Calculated properties

We ran r²SCAN+rVV10//rev-vdW-DF2 on the AlH₃(N(CH₃)₃) adsorbate on the Al,Ir-terminated IrAl(110) slab bearing 2.9 preadsorbed PF₃ per nm² (slab cell with a surface area of 1.02 nm²) (remark: the same calculation in rev-vdW-DF2 missed its lab check on clean surfaces; a bond is so stretched that an adsorbate may be little more than its pieces; it may split as it lands) and found that its adsorption energy ΔE_ads (exothermic negative) is -3.85 eV and its change in E_ads with respect to the pristine surface (positive = less strongly bound) is 0.38 eV.

We ran RPBE//rev-vdW-DF2 on AlCl on Al-terminated NiAl(100) (remark: the same calculation in rev-vdW-DF2 missed its lab check) and found that its adsorption energy ΔE_ads (exothermic negative) is -2.47 eV and its E_form (ref. Al(s), HCl(g), H₂(g)) is -2.14 eV.

We ran RPBE//rev-vdW-DF2 on Si2H6 adsorbed on Si-terminated IrSi(011) (axes b < a < c) precovered with 5.1 F per nm² (1.57 nm² cell) (remark: the same calculation in rev-vdW-DF2 missed its lab check on clean surfaces; an adsorbed state may be short-lived; it may split as it lands) and found that its adsorption energy ΔE_ads (exothermic negative) is 0.27 eV.

We ran RPBE-D3//r²SCAN+rVV10 on CO/SrO-terminated tetragonal SrTiO₃(001) (clean) (molecularly adsorbed at 0.83 per nm²) (remark: the real surface's reconstruction is left out; a bond of the surface opens) and found that its adsorbate binding energy Eb (more negative = stronger binding) is -0.89 eV.

We ran rev-vdW-DF2//r²SCAN+rVV10 on trisilylamine adsorbed on α-cristobalite SiO2(101) with 4.9 Si-CH3 per nm² (molecularly adsorbed at 0.61 per nm²) (remark: not checked against measurements) and found that its adsorbate binding energy Eb (more negative = stronger binding) is -0.33 eV.

We ran r²SCAN+rVV10 on Sn(NMe2)4 adsorbed on Si(100)-(2×1), with one NH2 and one H on each dimer, and every NH2 on the same side of the row (molecularly adsorbed at 0.85 per nm²) (remark: not checked against measurements) and found that its adsorbate binding energy Eb (more negative = stronger binding) is -0.83 eV.

We ran rev-vdW-DF2//r²SCAN+rVV10 on OH adsorbed on hydroxylated α-Al2O3(1-102), with 4.1 terminal OH and 4.1 bridging OH per nm² (coverage 0.82 per nm², intact) (remark: not checked against measurements; a bond of the surface opens) and found that its adsorbate binding energy Eb (more negative = stronger binding) is -2.09 eV.

We ran RPBE//rev-vdW-DF2 on H₂ on Si-terminated NiSi₂(111) with 7.8 H atoms per nm² preadsorbed (slab cell with a surface area of 1.15 nm²) (remark: the same calculation in rev-vdW-DF2 missed its lab check on clean surfaces) and found that its adsorption energy ΔE_ads (exothermic negative) is 0.01 eV and its change in E_ads with respect to the pristine surface (positive = less strongly bound) is -0.01 eV.